Simulation summary

amorphous InGaZnO4 of low density (5.24 g/cm³), Ga atom (bonded to 4 O; 3.84 Å from the defect) at interstitial H (charge -1; as H on metal; nearest metals In at 1.9 Å, In at 2.1 Å, Ga at 3.1 Å, Ga at 3.1 Å and Zn at 3.4 Å) by r2SCAN (remark: not checked against measurements; a learned potential made the glass; usually not the lowest form at this charge; without the cell's charged background, about 0.2 eV higher per unit of positive charge; with the core hole its sign may differ) → initial-state Ga 1s binding energy relative to the average for gallium in the defect-free film 0.25 eV, Ga 1s binding energy shift in the initial-state approximation, relative to the same atom without the defect 0.05 eV
non-crystalline Ga2O3, Ga atom (bonded to 5 O; 3.81 Å from the defect) at an O vacancy (charge +2; the missing O was bonded to 3 Ga; nearest metals Ga at 2.6 Å, Ga at 2.8 Å, Ga at 2.8 Å, Ga at 3.0 Å and Ga at 3.2 Å) by r2SCAN (remark: not checked against measurements; a learned potential made the glass; without the cell's charged background, about 0.2 eV higher per unit of positive charge; with the core hole its sign may differ) → initial-state Ga 1s binding energy relative to the average for gallium in the defect-free film -0.14 eV, Ga 1s binding energy shift in the initial-state approximation, relative to the same atom without the defect 0.10 eV